With r²SCAN+U, we obtain for suzukiite (BaVSi2O7) a crystallographic density D_x of 4.07 g/cc and a ΔE vs. competing phases of -11 meV/atom. Experiment gives BaVSi2O7 (suzukiite) a density of 4 g/cm³.
Calculations on the (100) surface of Zr6Cu7Zn16 (Fm-3m) with DFT-r2SCAN yield a vacuum work function of 3.95 eV.
Calculations on NiPt4 (I4/m, no. 87) with DFT-r2SCAN yield a maximum on-site magnetic moment of 1.05 μB, a J_s of 0.40 T, an absolute spin polarisation at the Fermi level of 43 % and a magnetic energy difference ΔE = E_other − E_FM (lowest-energy other order) of 31 meV per magnetic atom.
With DFT-r2SCAN, we obtain for the (100) face of BiRhSe (P2_13, no. 198) (remark: on (100), S next to Rh, H to Se) an energy barrier for H2S dissociation from the molecularly adsorbed state (r²SCAN) of 0.69 eV, a r2SCAN dissociative adsorption energy of H2S (adjacent fragments) of -0.22 eV and a H2S dissociation TS energy (r2SCAN) of -0.193 eV.
With DFT-r2SCAN, we obtain for TlZrTe2 (P-3m1, no. 164) a ΔH_f of -0.83 eV atom⁻¹.
With r²SCAN+rVV10, we obtain for CsNdTe2 (R-3m, no. 166) a ΔH_f of -1.69 eV atom⁻¹.
Calculations on YNi2Ga (Pnma, no. 62) with r²SCAN+rVV10 yield a bulk modulus of 119 GPa.
With DFT-r2SCAN, we obtain for ordered Hf0.5Zr0.5C (P4/nmm, no. 129) a magnetization M of 0.00 Bohr magnetons per atom.